Computed values

Calculations on a (101̄0) slab of InSbSe₂ in R3̄m, rhombohedral (thickness t = 7.2 Å) with HSE12s yield a calculated direct band gap of 0.786 eV.